Substitutional arsenic on the antimony site (5-fold site) in La2PtNi4Sb3 (C222) (1 out of 9) was studied in r2SCAN meta-GGA, where its energy of substitution equals -0.6 eV.
Substitutional yttrium on the lanthanum site (site 1 of 2) in Ca3La3Sn4 (Amm2) (1 out of 9) was studied in DFT (PBEsol), where its energy of substitution equals 0.2 eV.
Substitutional manganese on the iridium site in Ca2IrRh3 (R-3m) (1 out of 4) was studied in mBEEF (remark: doubtful: it includes the strain energy of another functional's geometry), where its energy of substitution equals -0.3 eV.
Substitutional chlorine on the sulfur site (next to 2 In and 1 Sc) in ScInS3 (Cc) (1 out of 18) was studied in r2SCAN+D3(BJ)-ATM (remark: doubtful: it includes the strain energy of another functional's geometry), where its energy of substitution equals 0.5 eV.
Within PET-OMAD-S (machine-learned potential), Pb substituting for Ta in TaPd2 (Immm) (1 in 9) is found to have an energy of substitution of 1.6 eV.
Substitutional lead on the silver site (next to 8 Ag and 4 Ga) in Ag6GaSn (P4/mmm) (1 out of 24) was studied in DFT (PBEsol) (remark: doubtful), where its energy of substitution equals 0.8 eV.
Within DFT (PBEsol), Bi substituting for Ge in Cu2GeTe3 (Cc) (1 in 6) is found to have an energy of substitution of 0.5 eV.
Within DFT (PBEsol), substitutional nitrogen on the oxygen site (4-fold site) in ScHf2NbO8 (C2) (1 out of 16) is found to have an energy of substitution of 5.2 eV.
Substitutional oxygen on the nitrogen site (site 1 of 3) in HfTi5N5 (P-1) (1 out of 15) was studied in DFT (PBEsol), where its energy of substitution equals -1.5 eV.
Within r2SCAN meta-GGA, substitutional hafnium on the titanium site in Ti6N (C2/m) (1 out of 24) is found to have an energy of substitution of 0.2 eV.
Substitutional bismuth on the tin site (site 2 of 2) in MgSn3 (I4/mmm) (1 out of 24) was studied in r2SCAN meta-GGA, where its energy of substitution equals 0.1 eV.
Within HSE06 hybrid DFT, substitutional lead on the phosphorus site (site 5 of 7) in Ag3P11 (Cm) (1 out of 22) is found to have an energy of substitution of 1.3 eV.
Substitutional arsenic on the silicon site in LaCu2GeSi (I4mm) (1 out of 5) was studied in DFT (PBEsol), where its energy of substitution equals -0.2 eV.
Within r2SCAN+D3(BJ)-ATM, substitutional molybdenum on the silicon site in wurtzite-derived beryllium silicon nitride (1 out of 8) (remark: doubtful: it includes the strain energy of another functional's geometry) is found to have an energy of substitution of 5.0 eV.
Pb substituting for In (site 2 of 2) in In3GaAs2Sb2 (Pmm2) (1 in 12) was studied in HSE06 hybrid DFT (remark: doubtful: it includes the strain energy of another functional's geometry), where its energy of substitution equals 1.3 eV.
Within r2SCAN meta-GGA, substitutional arsenic on the magnesium site in magnesium aluminate (I41/amd) (1 out of 4) is found to have an energy of substitution of 7.9 eV.
Within DFT-LDA, substitutional bismuth on the sulfur site (next to 1 Co and 3 Ni) in FeCoNi4S8 (I-4m2) (1 out of 16) (remark: doubtful: it includes the strain energy of another functional's geometry) is found to have an energy of substitution of 1.8 eV.
Substitutional tantalum on the niobium site in TiNbGaC (P-6m2) (1 out of 8) was studied in HSE06 hybrid DFT, where its energy of substitution equals 0.0 eV.
Within MS-PBEl, substitutional chlorine on the carbon site in tetragonal yttrium dicarbide (1 out of 16) (remark: doubtful: it includes the strain energy of another functional's geometry) is found to have an energy of substitution of 1.5 eV.
Within DFT (PBEsol), Ir substituting for Rh (next to 4 Mg and 4 Y) in MgY2Rh3 (P-3m1) (1 in 18) is found to have an energy of substitution of 0.3 eV.
Within r2SCAN meta-GGA, Pd substituting for V in A15 V3Pt (Pm-3n) (1 in 24) is found to have an energy of substitution of 0.3 eV.
Substitutional cadmium on the tin site in AuAg2Sn (P4/mmm) (1 out of 8) was studied in DFT (PBEsol), where its energy of substitution equals -0.2 eV.
Within HSE06 hybrid DFT, substitutional nickel on the cobalt site in V6MnCo (P4/mmm) (1 out of 4) is found to have an energy of substitution of -0.1 eV.
Substitutional phosphorus on the selenium site (site 2 of 2) in La8GeSe7 (I4/mmm) (1 out of 14) was studied in DFT (PBEsol), where its energy of substitution equals 0.7 eV.
Substitutional phosphorus on the antimony site (site 2 of 3) in SbTe (P-3m1) (1 out of 24) was studied in HSE06 hybrid DFT (remark: doubtful: it includes the strain energy of another functional's geometry), where its energy of substitution equals 0.9 eV.
Ti substituting for Zr in Zr6C2N (P-31m) (1 in 18) was studied in GAM (remark: doubtful: it includes the strain energy of another functional's geometry), where its energy of substitution equals 0.2 eV.
Within DFT (PBEsol), substitutional boron on the tin site in stannite Cu2HgSnSe4 (I-42m) (1 out of 4) is found to have an energy of substitution of 1.2 eV.
Within r2SCAN+SOC, substitutional zinc on the silver site in AgCuIn2Te4 (I-42m) (1 out of 4) (remark: doubtful: it includes the strain energy of another functional's geometry) is found to have an energy of substitution of 0.1 eV.
Within optB88-vdW, substitutional gold on the germanium site in GeAs2Te4 (R-3m) (1 out of 4) is found to have an energy of substitution of 0.3 eV.
Sn substituting for Mn in MnCo2Al (Fm-3m) (1 in 8) was studied in PET-OMat-S (machine-learned potential), where its energy of substitution equals 0.9 eV.
Substitutional aluminum on the boron site (6-fold site) in oP10-iron tetraboride (1 out of 32) was studied in DFT (PBEsol), where its energy of substitution equals 2.6 eV.
Substitutional lead on the gallium site in D03 Fe3Ga (Fm-3m) (1 out of 8) was studied in DFT-LDA (remark: doubtful: it includes the strain energy of another functional's geometry), where its energy of substitution equals 2.4 eV.